Simulation summary

r2SCAN+D4 run on In3Ga3N5As in Cm finished: N(E) within ~0.4 eV of E_F = 0.068 states/eV per atom
HSE06 run on Sr2Hg3Al in P-6m2 finished: N(E) within ~0.4 eV of E_F = 0.425 states/eV per atom
PBEsol run on Y5InGa2 in I4/mcm, neutral oxygen interstitial defect (O_i), supercell of 32 atoms (remark: doubtful: it relaxed to a cell whose proportions differ from the given one's by over 8%) finished: N(E) within ~0.4 eV of E_F = 0.941 states/eV per atom
r2SCAN+SOC run on In2AlN2As in Imm2 finished: N(E) within ~0.4 eV of E_F = 0.036 states/eV per atom
LDA run on V2Ir3Zn in P4/mmm, aluminum incorporated on the zinc sublattice (Al_Zn), 1/4 substitution finished: N(E) within ~0.4 eV of E_F = 0.838 states/eV per atom
r2SCAN+rVV10 run on Y2CoPdC in P4/mmm, cadmium incorporated on the palladium sublattice (Cd_Pd), 1/6 substitution finished: N(E) within ~0.4 eV of E_F = 0.448 states/eV per atom
PBEsol run on Ca2AuCu in P4/mmm finished: N(E) within ~0.4 eV of E_F = 0.630 states/eV per atom
AM05 run on Ag5Cu3 in Cm finished: N(E) within ~0.4 eV of E_F = 0.284 states/eV per atom